Calculated properties

* Nb substituting for Mo in amorphous MoN, site-averaged: DFT (r2SCAN) (remark: not checked against measurements; a learned potential made the glass; only 2 sites gave a value; sites were chosen for an easy hop of the host's atom) vacancy binding energy, Eb, with a neighbouring Mo vacancy (positive if attractive) 0.24 eV, vacancy-hop activation energy relative to Mo self-diffusion (migration barrier difference minus binding energy) -0.55 eV